Calculated properties

KNaCd2Sb2 (space group P-3m1), Ba substituting for K, 1 in 4 by optB88-vdW (remark: doubtful: it includes the strain energy of another functional's geometry) -> substitution energy -0.96 eV